Compound; Space group; Case; Functional; E_vac − EF [eV]
Pd4In3Al; P4/mmm; (110) surface, 8.9 Å film; DFT-PBEsol; 4.60
Hf3N(11-20) surface; P6_322; film 11.0 angstroms in thickness; DFT-PBEsol; 3.40
Ta2W2Mo(0001) surface; R-3m; film 13.7 angstroms in thickness; DFT-HSE06; 3.73
Nb2Ir2In(100) surface; P4/mbm; film 11.5 angstroms in thickness; r2SCAN+D3(BJ)-ATM; 4.19
Hf2NbCN2(110) surface; I4mm; film 9.0 angstroms in thickness; DFT-HSE06; 2.62
Y6Rh5Cu(010) surface; Cmmm; film 14.3 angstroms in thickness; DFT-PBEsol; 3.46
Sn2HgS3(100) surface; I4/mmm; film 5.9 angstroms in thickness; MVS; 4.47
Sc6IrSb2(10-10) surface; P-62m; film 19.8 angstroms in thickness; rMS-RPBEl; 3.04